| Formula | System | Functional | Remark | Result |
|---|---|---|---|---|
| H-covered Si(001)-2×1 | reaction SiH3(g) + H* → SiH4(g) (abstraction by a radical) at a surface Si atom, 2.36 nm² cell | RPBE//r2SCAN+rVV10 | r2SCAN+rVV10 missed its lab check on barriers; a barrierless path may exist | activation barrier from the adsorbed state -0.01 eV; ETS − E(separated reactants) 0.17 eV; Eb,rev referenced to the adsorbed products 0.51 eV; energetic span of the reaction path, desorption included (largest rise from any state to a later one) 0.17 eV |
| CH2CHCH bound to the silicon-terminated (10-11) face of hexagonal-phase MoSi2 | - | rev-vdW-DF2 | this method missed its lab check | E_f (vs. CH4(g), H2(g)) 2.43 eV |
| the transition state of the gas-phase reaction Si(CH3)3(OCH3) + Si(NH2)(OSiH3)3 → Si(CH3)3(NHSi(OSiH3)3) + CH3OH | singlet path; second reactant: a molecular model of an amino group on oxide; surface modeled: silicon oxynitride | ωB97X-D3(BJ) | - | length of the Si-O bond being cleaved 2.31 Å; Mayer bond order of the scissile silicon–oxygen bond 0.29; length of the H-N bond being cleaved 1.02 Å; Mayer bond order of the scissile hydrogen–nitrogen bond 0.85; Si-N distance (forming bond) 1.90 Å; Si–N Mayer bond order (forming bond) 0.77 |
| Ir(111)-(2×2) with 0.25 ML of O in fcc sites | surface O atom (bonded to 3 Ir, and to Zr of the adsorbate; 0.1 Å above the adsorbate-free surface's top heavy atom) beside intact adsorbed Zr(NMe2)4, adsorbed at a surface density of 0.98 × 10¹⁴ per cm² | PBEsol ΔSCF on r2SCAN+rVV10 geometries | its lab check passed, but had no case like this | O 1s core-level binding energy relative to EF (calibrated against one experimental peak) 530.69 eV |
| amorphous TiO2 with 4.1 OH/nm² | HfCl4 adsorbed on a full inhibitor layer of (dimethylamino)trimethylsilane (bound by SiMe3(NMe2) + H* → SiC3H9* + C2H7N; 3.4 per nm²), less one molecule per cell,, at a gas pressure of 10 Pa, in a 1.46 nm² simulation cell | transition-state theory on r2SCAN+rVV10 | not checked against measurements; one patch of a glass that a learned potential made; with estimated vibrations | log10 θ_mol,eq (fractional, non-reactive) at 250 °C 0.0 |
| Ga-doped SiGe (F-43m, 6.25% of Ge sites substituted, 1.5×10²¹ cm⁻³) | neutral dopants arranged periodically in an ordered alloy, fixed undoped r2SCAN cell, without spin-orbit interaction | LAK on r2SCAN geometries | the same calculation in HSE06 missed its lab check | theoretical change in the gap between the host-like VBM and CBM on doping -0.076 eV |
| bcc W(110)/Cl/bcc W(110) junction with 12.3 Cl atoms per nm² | bottom-to-top order, close-packed directions parallel | DFT-PBEsol | the same calculation in r2SCAN missed its lab check; an idealized interface; a small or negative work is unsure; a lower structure may exist | work of separation for the easiest cleavage plane 0.03 J/m2 |
| second transition state in the aqueous cleavage of the Si-Sb bond of SiH2(OH)-SbH2 (a cluster model of antimony-doped silicon) by F⁻ | 3 further explicit waters, etchant at 1 mol/L, associative path; at this point: Si-Sb breaks | B3LYP-D4/C-PCM | - | distance between the central Si and the leaving Sb 3.273 Å; imaginary frequency magnitude 50 cm^-1 |